First-principles data

- Cs₂HgSnTe₄ (211) (No. 121): r2SCAN+rVV10 specific surface energy 0.32 J/m²
- vanadium mononitride (101̄1) (No. 194): DFT (r2SCAN) specific surface energy 2.90 J/m²
- HgSnAs₂ (100) (No. 122): r2SCAN+rVV10 specific surface energy 0.70 J/m²
- rhombohedral boron carbide (213̄1) (No. 166): DFT (r2SCAN) specific surface energy 3.15 J/m²